First-principles data

crystal; space group; theory; result
tetragonal AuGa3Pd4Sr2; P-4m2, No. 115; DFT (r2SCAN); "interband ε2 (3 eV) 7.1; interband ε2 (5 eV) 4.3"
hexagonal AsBiK2Zn2; P-6m2, No. 187; r2SCAN+rVV10; "interband ε2 (0.5 eV) 3.8; interband ε2 (0.75 eV) 3.0; interband ε2 (1 eV) 3.5; interband ε2 (1.25 eV) 4.2; interband ε2 (1.5 eV) 3.8; interband ε2 (2 eV) 3.3"
NdCoSi3; I4mm; DFT (r2SCAN); "interband ε2 (0.5 eV) 41; interband ε2 (0.75 eV) 32; interband ε2 (1 eV) 22; interband ε2 (1.25 eV) 27; interband ε2 (1.5 eV) 36; interband ε2 (2 eV) 25"
cubic HfSc7; Fm-3m, No. 225; DFT (r2SCAN); "interband ε2 (0.5 eV) 60; interband ε2 (0.75 eV) 33; interband ε2 (1 eV) 27; interband ε2 (1.25 eV) 26; interband ε2 (1.5 eV) 21; interband ε2 (2 eV) 12"
orthorhombic AlCaGa2; Pnma, No. 62; DFT (r2SCAN); "interband ε2 (3 eV) 23; interband ε2 (5 eV) 6.9"
Sr3CaSn12; P4/mmm; DFT (r2SCAN); "interband ε2 (3 eV) 5.6; interband ε2 (5 eV) 4.8"
hexagonal AlB4Hf; P6/mmm, No. 191; DFT (r2SCAN); "interband ε2 (3 eV) 9.8; interband ε2 (5 eV) 9.8"
cubic OScY3; Pm-3m, No. 221; DFT (r2SCAN); "interband ε2 (0.5 eV) 49; interband ε2 (0.75 eV) 35; interband ε2 (1 eV) 30; interband ε2 (1.25 eV) 23; interband ε2 (1.5 eV) 17; interband ε2 (2 eV) 15"
tetragonal Au5Ba2Ge2; P4/mmm, No. 123; DFT (r2SCAN); "interband ε2 (0.5 eV) 21; interband ε2 (0.75 eV) 11; interband ε2 (1 eV) 20; interband ε2 (1.25 eV) 15; interband ε2 (1.5 eV) 11; interband ε2 (2 eV) 9.3"
cubic VW; Pm-3m, No. 221; DFT (r2SCAN); "interband ε2 (3 eV) 20; interband ε2 (5 eV) 26"
orthorhombic Al2CuRu; Cmme, No. 67; DFT (r2SCAN); "interband ε2 (0.5 eV) 39; interband ε2 (0.75 eV) 26; interband ε2 (1 eV) 24; interband ε2 (1.25 eV) 14; interband ε2 (1.5 eV) 13; interband ε2 (2 eV) 14"
orthorhombic RhSi2Sr; Cmcm, No. 63; DFT (r2SCAN); "interband ε2 (0.5 eV) 41; interband ε2 (0.75 eV) 32; interband ε2 (1 eV) 22; interband ε2 (1.25 eV) 18; interband ε2 (1.5 eV) 15; interband ε2 (2 eV) 8.5"
MgCu4Sb2; P42/mnm; DFT (r2SCAN); "interband ε2 (0.5 eV) 32; interband ε2 (0.75 eV) 19; interband ε2 (1 eV) 18; interband ε2 (1.25 eV) 21; interband ε2 (1.5 eV) 33; interband ε2 (2 eV) 27"
CaRhSi4; C2/m; DFT (r2SCAN); "interband ε2 (0.5 eV) 26; interband ε2 (0.75 eV) 17; interband ε2 (1 eV) 17; interband ε2 (1.25 eV) 22; interband ε2 (1.5 eV) 24; interband ε2 (2 eV) 23"
orthorhombic Al4MgPd2Sc; Amm2, No. 38; DFT (r2SCAN); "interband ε2 (0.5 eV) 77; interband ε2 (0.75 eV) 60; interband ε2 (1 eV) 33; interband ε2 (1.25 eV) 24; interband ε2 (1.5 eV) 20; interband ε2 (2 eV) 19"
cubic CrMn2Si; Fm-3m, No. 225; DFT (r2SCAN); "interband ε2 (3 eV) 18; interband ε2 (5 eV) 12"
orthorhombic Ca2Ga3Pd4; Cmce, No. 64; DFT (r2SCAN); "interband ε2 (3 eV) 8.8; interband ε2 (5 eV) 5.6"
monoclinic InLa3O3; C2/m, No. 12; DFT (r2SCAN); "interband ε2 (3 eV) 6.0; interband ε2 (5 eV) 2.8"
orthorhombic CuGe2Sr; Cmcm, No. 63; DFT (r2SCAN); "interband ε2 (3 eV) 12; interband ε2 (5 eV) 7.2"
ScZnGaGe; Pmmm; DFT (r2SCAN); "interband ε2 (0.5 eV) 43; interband ε2 (0.75 eV) 35; interband ε2 (1 eV) 28; interband ε2 (1.25 eV) 31; interband ε2 (1.5 eV) 34; interband ε2 (2 eV) 27"
monoclinic Cu7Ge3; C2/m, No. 12; DFT (r2SCAN); "interband ε2 (3 eV) 11; interband ε2 (5 eV) 8.7"
orthorhombic RhRu3Ti4; Pmmm, No. 47; DFT (r2SCAN); "interband ε2 (0.5 eV) 45; interband ε2 (0.75 eV) 36; interband ε2 (1 eV) 26; interband ε2 (1.25 eV) 24; interband ε2 (1.5 eV) 24; interband ε2 (2 eV) 29"
tetragonal CuLa2Si3Zn4; P-4m2, No. 115; DFT (r2SCAN); "interband ε2 (3 eV) 18; interband ε2 (5 eV) 8.6"
tetragonal Nb4Zn5; I4/mmm, No. 139; DFT (r2SCAN); "interband ε2 (3 eV) 20; interband ε2 (5 eV) 11"
In5Ga2Bi5; C2/m; r2SCAN+rVV10; "interband ε2 (3 eV) 14; interband ε2 (5 eV) 3.7"
NdCu9Al2; I41/amd; DFT (r2SCAN); "interband ε2 (3 eV) 8.4; interband ε2 (5 eV) 6.4"
cubic AuInMgPt; F-43m, No. 216; DFT (r2SCAN); "interband ε2 (3 eV) 6.4; interband ε2 (5 eV) 4.8"
LaNi2Cu4; I4/mmm; DFT (r2SCAN); "interband ε2 (0.5 eV) 67; interband ε2 (0.75 eV) 67; interband ε2 (1 eV) 48; interband ε2 (1.25 eV) 32; interband ε2 (1.5 eV) 24; interband ε2 (2 eV) 17"
orthorhombic V2Zn; Fmmm, No. 69; DFT (r2SCAN); "interband ε2 (3 eV) 21; interband ε2 (5 eV) 7.9"
trigonal GaMn2Ni3; P-3m1, No. 164; DFT (r2SCAN); "interband ε2 (3 eV) 11; interband ε2 (5 eV) 7.4"
Sr3Mg8Zn3; Immm; DFT (r2SCAN); "interband ε2 (0.5 eV) 85; interband ε2 (0.75 eV) 64; interband ε2 (1 eV) 46; interband ε2 (1.25 eV) 29; interband ε2 (1.5 eV) 22; interband ε2 (2 eV) 13"
hexagonal Al3PtY2; P6_3/mmc, No. 194; DFT (r2SCAN); "interband ε2 (0.5 eV) 61; interband ε2 (0.75 eV) 42; interband ε2 (1 eV) 23; interband ε2 (1.25 eV) 19; interband ε2 (1.5 eV) 15; interband ε2 (2 eV) 21"